DFT results

Crystal; Space group; System; Method; Remark; Result
interstitial O at the asymmetric 52.2° grain boundary (3 -4 0)/(2 -11 10) (Σ75) in fcc Rh; -; site ranked 2 of 164 from the most stable by a learned potential, 0.92 solute atoms per nm²; RPBE; "not checked against measurements; the solute changed the boundary's structure"; segregation energy from its most stable site in bulk Rh (negative if bound) -1.62 eV
gaseous Hf(NMe2)2; -; name: bis(dimethylamido)hafnium; ωB97X-D3(BJ); -; "Hf-N distance (center to ligand) 2.002 Å; N-Hf-N angle 128 degrees"
am-SiO2 with a surface OH concentration of 4.1 per nm²; -; "C atom (bonded to 3 H and O; one of 4 alike) of intact adsorbed Ti(OMe)4, adsorbate coverage of 0.69 per nm²"; r2SCAN+rVV10; "one small patch, and a learned potential made the glass; the surface is metastable, as it has a lower form"; "bond length C-H 1.09 Å; bond length C-O 1.44 Å; height above the adsorbate-free surface's top heavy atom 1.0 Å"
As replacing Si at the coincidence interface between Si-terminated CoSi2(111) and Si-terminated 3C-SiC(111); -; 1 solute per 1.10 nm², 9:13 surface unit cell match, twist angle 13.9°, SiC strain 1.5% and 1.5%; DFT (r2SCAN); "not checked against measurements; an idealized interface, with no sites tried inside the SiC"; free-surface segregation energy from a substitutional site in bulk CoSi2 (negative if bound) (solute on the CoSi2 fracture surface) -1.51 eV
the reaction Al(CH3CH(CH2)CH3)2* + TiBr4* → Al(CH3CH(CH2)CH3)2Br* + TiBr3* on Al-terminated Al3Ti(110); -; -; r2SCAN+rVV10//rev-vdW-DF2; "the same calculation in rev-vdW-DF2 missed its lab check; may include the slab's own magnetism; the program warned about an electronic state; close to its periodic image, so may depend on the cell's size; further bonds break past the saddle"; activation barrier from the separately adsorbed reactants 0.53 eV
θ-alumina; C2/m, monoclinic; vacancy-H pair (V_O–H_i), charge -1, at a 3-fold site of O, Cs symmetry, local vibrational mode: the highest of 3, an asymmetric Al-H-Al stretch; PBEsol at r2SCAN's lattice; -; harmonic wavenumber 2038 cm-1
Si2N2O with an amorphous structure; -; one H2O molecule; PBE0-D3(BJ) on r2SCAN+rVV10 geometries; "not checked against measurements; a learned potential made the glass; for the intact gas, which may also react with the glass"; solution energy at the lowest site (from the free gas, negative if bound, median over 5 cells) -0.58 eV
pristine Co(0001); -; O atom (bonded to H and C, and to Co of the surface) of intact adsorbed MeOH, adsorbate coverage of 1.19 per nm²; r2SCAN ΔSCF on r2SCAN+rVV10 geometries; -; core-level O 1s binding energy (from the Fermi level, calibrated to one measured line) 533.13 eV
gas-phase dissociative electron attachment e⁻ + MoCl2(PMe3)2 → MoCl2(PMe3)⁻ + PMe3; -; -; r2SCAN-D4//ωB97X-D3(BJ); "not checked against measurements; a ground state's spin is unsure"; thermochemical threshold energy at 0 K 0.56 eV
titanium aluminide; P4/mmm, tetragonal; freestanding 0.92 nm thick membrane with (111) surface orientation, made, slab of 4 atomic layers, T = 300 K, current in the [1-10] direction, Miller indices based on the 4-atom cell; DFT (r2SCAN); "not checked against measurements; magnetic here, unlike the bulk, perhaps spuriously; functionals differ widely on its moments"; "ballistic conductance per width (Fermi level shifted by -0.2 eV) 6.15 G₀/nm; ballistic conductance per width (Fermi level shifted by -0.1 eV) 6.11 G₀/nm; ballistic conductance per width (Fermi level shifted by +0.1 eV) 4.97 G₀/nm; ballistic conductance per width (Fermi level shifted by +0.2 eV) 5.48 G₀/nm"
B3 aluminum antimonide; -; Te-for-Sb substitution (Te_Sb), 1×10²⁰ cm⁻³ of defects in the +1 charge state, neglecting phonon-carrier scattering; PBEsol (partly with r2SCAN force constants) + T-matrix and Boltzmann transport; "the same calculation in r2SCAN missed its lab check on dopants that give free carriers; the defect's scattering is probably a little low"; "mean phonon-defect scattering rate from the force-constant change alone (0.5 THz) 0.0021 ns⁻¹; mean phonon-defect scattering rate from the force-constant change alone (1 THz) 0.050 ns⁻¹; mean phonon-defect scattering rate from the force-constant change alone (1.5 THz) 1.6 ns⁻¹; mean phonon-defect scattering rate from the force-constant change alone (2 THz) 8.0 ns⁻¹; mean phonon-defect scattering rate from the force-constant change alone (3 THz) 3.1 ns⁻¹"
amorphous indium-gallium oxide (1:1 In:Ga); -; "O atom (neighbours Ga at 1.85 Å (which has 5 O), In at 2.09 Å (5 O), In at 2.18 Å (6 O); 3.73 Å from the defect) at an O vacancy (charge +1; the missing O was bonded to 3 In; nearest metals In at 2.0 Å, In at 2.1 Å, In at 2.5 Å, Ga at 3.4 Å and In at 3.4 Å)"; LAK on r2SCAN geometries; "a learned potential made the glass; this form is never the stable one in HSE06"; "net s spin on the atom (in its PAW sphere) 0.004 electrons; net p spin on the atom (in its PAW sphere) 0.046 electrons"
clean Si(001)-2x1; -; reaction Ga (adatom) + Si (top layer) → Ga (top layer) + Si (adatom) (incorporation of an adatom), surface cell area 2.36 nm²; rev-vdW-DF2//r2SCAN+rVV10; not checked against measurements; incorporation energy (negative if favourable) 0.25 eV
germanium-I; -; Si-Sn pair (Si_Ge–Sn_Ge), at the measured lattice, charge 0, C3v symmetry, local vibrational mode: the highest of 2, 2-fold degenerate; DFT (r2SCAN); -; "share of the mode's kinetic energy (on the defect's Si) 0.79; share of the mode's kinetic energy (on a Ge 2.39 Å from the defect's Si, the highest in share of 3 such) 0.07; share of the mode's kinetic energy (on a Ge 2.39 Å from the defect's Si, the 2nd highest in share of 3 such) 0.07; share of the mode's kinetic energy (on a Ge 2.39 Å from the defect's Si, the 3rd highest in share of 3 such) 0.07"
SiGe (space group F-43m) doped with Bi to 1.5×10²¹ cm⁻³ (6.25% substitution of Si); -; non-SOC calculation, ordered alloy host at its undoped r2SCAN lattice constants, periodic neutral impurity array; LAK on r2SCAN geometries; "the same calculation in HSE06 missed its lab check; the sampled k-points may miss some valleys"; Fermi level above the valence band edge 1.311 eV
wurtzite GaN co-doped with Ca (8.33% of cation sites) and Hf (8.33% of cation sites); -; zero stress, one Ga40Ca4Hf4N48 SQS supercell, coherent switching path through the planar layered-hexagonal structure; DFT (r2SCAN); not checked against measurements; "switching barrier 349.6 meV per formula unit; energy of the reversed state relative to the start, with the dopants left in place 13.3 meV per formula unit; spontaneous polarization (half the charge switched along c) 123.1 μC/cm²"